{"compound": "intermetallic SrTiSn₃", "space_group": "P6₃/mmc", "method": "r²SCAN", "mean density of states in a window of roughly ±0.4 eV centred on EF [states/eV per atom]": 0.594}
{"compound": "barium calcium antimonide BaCaSb", "space_group": "P4/nmm", "system": "neutral barium-on-calcium antisite defect (Ba_Ca), calculated in a cell of 24 atoms", "method": "r²SCAN+SOC", "mean density of states in a window of roughly ±0.4 eV centred on EF [states/eV per atom]": 1.103}
{"compound": "intermetallic Ba₂AgGa₃", "space_group": "Fmmm", "system": "hafnium atom occupying a barium lattice site (Hf_Ba) (next to 2 Ag and 10 Ga), 1-in-8 replacement", "method": "r²SCAN+SOC", "mean density of states in a window of roughly ±0.4 eV centred on EF [states/eV per atom]": 0.464}
{"compound": "Ti₈CN₄", "space_group": "R3̄m", "method": "r²SCAN+D3(BJ)", "mean density of states in a window of roughly ±0.4 eV centred on EF [states/eV per atom]": 0.514}